CsVO2(SeO3) (P2_1) by r2SCAN shifted to the HSE06 gap → n at 589 nm along the indicatrix axis 29° from the crystallographic c axis 1.85, n_b(589 nm) 1.88, refractive index at 589 nm in a direction 31° from the a axis 1.90
Rb2K2CdAs2 (R-3m) by r2SCAN+rVV10 shifted to the HSE06 gap → refractive index perpendicular to the c axis at 589 nm 2.49, refractive index at 589 nm for light polarized along c 3.58
Tl2BaTiF8 (P2/m) by r2SCAN shifted to the HSE06 gap → refractive index at 589 nm in a direction 39° from the a axis 1.69, n at 589 nm along the indicatrix axis 45° from the crystallographic c axis 1.76, n_b(589 nm) 1.76
Pb2PtPuO6 (C2/m) by r2SCAN shifted to the HSE06 gap → 589 nm index of refraction with vibration direction approximately normal to (100) 2.91, n_b(589 nm) 3.04, n at 589 nm along the indicatrix axis 6° from the crystallographic c axis 3.55
RbHfTiN3 (Cmcm) by r2SCAN shifted to the HSE06 gap → refractive index along the a axis at 589 nm 3.12, n_b(589 nm) 2.82, refractive index at 589 nm for light polarized along c 3.09
CsLu(BH4)4 (I4_1/a) by r2SCAN shifted to the HSE06 gap → refractive index perpendicular to the c axis at 589 nm 1.59, refractive index at 589 nm for light polarized along c 1.58
Fr2BiF6 (P-3m1) by r2SCAN shifted to the HSE06 gap → refractive index perpendicular to the c axis at 589 nm 1.67, refractive index at 589 nm for light polarized along c 1.65
strontium zinc niobate (P-3m1) by r2SCAN shifted to the HSE06 gap → refractive index perpendicular to the c axis at 589 nm 2.13, refractive index at 589 nm for light polarized along c 2.11
Sr2GaAlS5 (Cmc21) by r2SCAN shifted to the HSE06 gap → refractive index along the a axis at 589 nm 2.39, n_b(589 nm) 2.32, refractive index at 589 nm for light polarized along c 2.39
Rb4LuSbCl12 (P4/mmm) by r2SCAN+rVV10 shifted to the HSE06 gap → refractive index perpendicular to the c axis at 589 nm 1.83, refractive index at 589 nm for light polarized along c 1.87
SrCm2F8 (C2/m) by r2SCAN shifted to the HSE06 gap → n at 589 nm along the indicatrix axis 26° from the crystallographic c axis 1.58, refractive index at 589 nm in a direction 13° from the a axis 1.60, n_b(589 nm) 1.61
TmAlS3 (Ama2) by r2SCAN+rVV10 shifted to the HSE06 gap → refractive index along the a axis at 589 nm 2.30, n_b(589 nm) 2.21, refractive index at 589 nm for light polarized along c 2.30
K2AuH3 (C2/c) by r2SCAN shifted to the HSE06 gap → 589 nm index of refraction with vibration direction approximately normal to (100) 1.96, n at 589 nm along the indicatrix axis 5° from the crystallographic c axis 2.11, n_b(589 nm) 2.28
rubidium metaarsenite (Pbcm) by r2SCAN shifted to the HSE06 gap → refractive index along the a axis at 589 nm 1.70, n_b(589 nm) 1.83, refractive index at 589 nm for light polarized along c 1.81
CdIBr (P3m1) by r2SCAN+rVV10 shifted to the HSE06 gap → refractive index perpendicular to the c axis at 589 nm 2.24, refractive index at 589 nm for light polarized along c 2.19
Cs2NpO4(O2) (Immm) by r2SCAN shifted to the HSE06 gap → refractive index along the a axis at 589 nm 1.67, n_b(589 nm) 1.88, refractive index at 589 nm for light polarized along c 1.87
C8H16Cl2N4O2 (P2_1) by r2SCAN+rVV10 shifted to the HSE06 gap → n_b(589 nm) 1.60, n at 589 nm along the indicatrix axis 20° from the crystallographic c axis 1.72, refractive index at 589 nm in a direction 17° from the a axis 1.73
MoO(PO4) (Pnma) by r2SCAN+U shifted to the HSE06 gap → refractive index along the a axis at 589 nm 2.17, n_b(589 nm) 2.00, refractive index at 589 nm for light polarized along c 1.94
barium metagermanate (P-1) by r2SCAN shifted to the HSE06 gap → index of refraction at 589 nm for light polarized almost perpendicular to the ac-plane 1.75, refractive index at 589 nm in a direction 7° from the a axis 1.76, n at 589 nm along the indicatrix axis 4° from the crystallographic c axis 1.76
C6H3ClN2O4 (P2_12_12_1) by r2SCAN+rVV10 shifted to the HSE06 gap → refractive index along the a axis at 589 nm 1.99, n_b(589 nm) 1.86, refractive index at 589 nm for light polarized along c 1.90
BePo (P63mc) by r2SCAN shifted to the HSE06 gap + spin-orbit coupling → refractive index perpendicular to the c axis at 589 nm 3.18, refractive index at 589 nm for light polarized along c 3.32
K2BeSi4O10 (P2_1/c) by r2SCAN shifted to the HSE06 gap → n at 589 nm along the indicatrix axis 3° from the crystallographic c axis 1.53, n_b(589 nm) 1.53, 589 nm index of refraction with vibration direction approximately normal to (100) 1.54
Na5AuCl4 (I4/mmm) by r2SCAN shifted to the HSE06 gap + spin-orbit coupling → refractive index perpendicular to the c axis at 589 nm 2.04, refractive index at 589 nm for light polarized along c 1.86
C12H12N2O8S (P-1) by r2SCAN+rVV10 shifted to the HSE06 gap → n at 589 nm along the indicatrix axis 42° from the crystallographic c axis 1.56, refractive index at 589 nm in a direction 38° from the a axis 1.79, RI at 589 nm (vibration direction 38° from b) 1.87
AgP10 (P-1) by r2SCAN+rVV10 shifted to the HSE06 gap → refractive index at 589 nm in a direction 13° from the a axis 3.06, RI at 589 nm (vibration direction 30° from b) 3.54, n at 589 nm along the indicatrix axis 46° from the crystallographic c axis 3.91
HgGeAsBr (P3m1) by r2SCAN+rVV10 shifted to the HSE06 gap → refractive index perpendicular to the c axis at 589 nm 3.48, refractive index at 589 nm for light polarized along c 3.73
CsZn2PuBr8 (R-3) by r2SCAN+rVV10 shifted to the HSE06 gap → refractive index perpendicular to the c axis at 589 nm 1.82, refractive index at 589 nm for light polarized along c 1.84
Y4N2S3 (Pnnm) by r2SCAN shifted to the HSE06 gap → refractive index along the a axis at 589 nm 2.55, n_b(589 nm) 2.65, refractive index at 589 nm for light polarized along c 2.59
monoclinic Na4P4O12·4H2O (P21/c) by r2SCAN shifted to the HSE06 gap → n_b(589 nm) 1.47, n at 589 nm along the indicatrix axis 22° from the crystallographic c axis 1.49, refractive index at 589 nm in a direction 20° from the a axis 1.50 [experiment: refractive index = 1.507 (at 589 nm, middle principal value)]
KP (P212121) by r2SCAN+rVV10 shifted to the HSE06 gap → refractive index along the a axis at 589 nm 3.31, n_b(589 nm) 2.63, refractive index at 589 nm for light polarized along c 2.54
Na2Pb(OH)6 (R-3) by r2SCAN+rVV10 shifted to the HSE06 gap → refractive index perpendicular to the c axis at 589 nm 1.75, refractive index at 589 nm for light polarized along c 1.68
KAlVCl6 (P-31c) by r2SCAN+U+rVV10 shifted to the HSE06 gap → refractive index perpendicular to the c axis at 589 nm 1.74, refractive index at 589 nm for light polarized along c 1.70